First-principles data

Crystal	Case	Functional	Remark	Intrinsic coercive field from the path's steepest slope (forward) [MV/cm]	Intrinsic coercive field from the path's steepest slope (backward) [MV/cm]
polar o-ZrO2 co-doped on the cation sublattice with Y (6.25%) and V (6.25%)	stress-free, one quasi-random Zr28Y2V2O64 cell, uniform polarization reversal through the tetragonal structure	DFT (r2SCAN)	the same calculation in r2SCAN+rVV10 missed its lab check; probably an upper bound; real films switch at far lower fields	9.3	10.0
wurtzite ZnO with Ce on 2.08% of the cation sites and compensating vacancies on 2.08% of the cation sites	stress-free, one quasi-random Zn46CeO48 cell, uniform polarization reversal through the layered hexagonal structure	DFT-PBEsol	the same calculation in r2SCAN+rVV10 missed its lab check; real films switch at far lower fields	18.4	18.6
ZrO2:Ce (Pca2₁, Ce on 12.5% of cation sites)	(111) film at +2% biaxial strain, one quasi-random Zr28Ce4O64 cell, uniform polarization reversal with the polar and spacer layers swapping roles	DFT-PBEsol	the same calculation in r2SCAN+rVV10 missed its lab check; real films switch at far lower fields	4.3	3.8
wz-Zn0.67Mg0.33O alloyed with Se at an anion fraction of 4.17%	stress-free, one quasi-random Zn32Mg16O46Se2 cell, uniform polarization reversal through the layered hexagonal structure	DFT (r2SCAN)	the same calculation in r2SCAN+rVV10 missed its lab check; real films switch at far lower fields	13.3	12.3
wurtzite Al0.75Sc0.25N with O on 6.25% of the anion sites and compensating vacancies on 2.08% of the cation sites	(0001) film at +1% biaxial strain, one quasi-random Al35Sc12N45O3 cell, uniform polarization reversal through the layered hexagonal structure	DFT (LDA)	the same calculation in r2SCAN+rVV10 missed its lab check; real films switch at far lower fields	20.2	18.8
(Zn, Ti)-codoped w-AlN with Zn on 8.33% and Ti on 8.33% of cation sites	(0001) film at -1% biaxial strain, one quasi-random Al40Zn4Ti4N48 cell, uniform polarization reversal through the layered hexagonal structure	DFT (LDA)	the same calculation in r2SCAN+rVV10 missed its lab check; real films switch at far lower fields	34.3	33.5
polar orthorhombic (Pca21) Hf0.25Zr0.75O2 with Mg on 3.12% of the cation sites and compensating vacancies on 1.56% of the O sites	stress-free, one quasi-random Zr24Hf7MgO63 cell, uniform polarization reversal through the tetragonal structure	r²SCAN+rVV10	this method missed its lab check; real films switch at far lower fields	10.2	8.2
polar o-HfO2 co-doped on the cation sublattice with La (6.25%) and Nb (6.25%)	(001) film at -2% biaxial strain, one quasi-random Hf28La2Nb2O64 cell, uniform polarization reversal with the polar and spacer layers swapping roles	DFT-PBEsol	the same calculation in r2SCAN+rVV10 missed its lab check; real films switch at far lower fields	13.1	14.0
wurtzite ZnO with Cd on 25% of the cation sites	(0001) film at +3% biaxial strain, one quasi-random Zn36Cd12O48 cell, uniform polarization reversal through the layered hexagonal structure	DFT (r2SCAN)	the same calculation in r2SCAN+rVV10 missed its lab check; real films switch at far lower fields	14.4	14.2
polar orthorhombic (Pca21) Hf0.75Zr0.25O2 with Ti on 6.25% of the cation sites	stress-free, one quasi-random Hf23Zr7Ti2O64 cell, uniform polarization reversal with oxygen crossing the cation planes, through Pbcm	DFT (r2SCAN)	the same calculation in r2SCAN+rVV10 missed its lab check; real films switch at far lower fields	16.4	16.5
polar Pca2₁ phase of HfO2 with 6.25 cat.% Nd and compensating vacancies on 1.56% of O sites	(001) film at -2% biaxial strain, one quasi-random Hf30Nd2O63 cell, uniform polarization reversal with the polar and spacer layers swapping roles	r²SCAN+rVV10	this method missed its lab check; real films switch at far lower fields	15.6	7.8
polar orthorhombic (Pca21) ZrO2 with Nd on 6.25% of the cation sites and compensating vacancies on 1.56% of the O sites	(001) film at -2% biaxial strain, one quasi-random Zr30Nd2O63 cell, uniform polarization reversal with oxygen crossing the cation planes, through Pbcm	DFT (r2SCAN)	the same calculation in r2SCAN+rVV10 missed its lab check; real films switch at far lower fields	15.5	14.0